formula; space group; system; theory; remark; mean electron effective mass [electron masses]
Cd₂HgCl₆; Immm; -; DFT (LDA); -; 0.31
Cr2O3; R-3c; -; DFT (r2SCAN); -; 2.52
SnGe₃O₈; Pmmm; biaxially strained by -1.5% in the (001) plane; DFT (PBE); -; 0.21
LaScO₃; P3m1; 4.5 GPa; DFT (r2SCAN); -; 1.05
WSe₂; -; sheet; WC; -; 0.33
GaAlO3; R3m; +2% biaxial strain in the (0001) plane; PBE+D3; -; 0.30
WMoO6; P21; -2.25% uniaxial strain along [010]; DFT (PBEsol); doubtful; 0.66
ScGa2AlN4; Cmm2; -; DFT (PBE); doubtful; 0.44
cubic BaCl₂; -; uniaxial strain ε = +1.5% along [001]; DFT (LDA); doubtful; 0.84
NaBiTi₂O₆; C2/m; biaxially strained by +2% in the (100) plane; DFT (PBE); -; 1.70
HfTi3O8; C222; -; revPBE; -; 0.71
PbSnI₆; -; sheet, +2.4% equibiaxial in-plane strain; GLLB-SC; -; 1.95
Ge₄SSe₃; Pm; -; rev-vdW-DF2; -; 0.24
Hg₂ZnTe₃; C2; -; revPBE; -; 0.24
Li₂ZnO₂; P2₁/c; -; DFT (PBE); -; 0.49
Li₄AgCuP₂; R3m; -; DFT (PBEsol); -; 0.10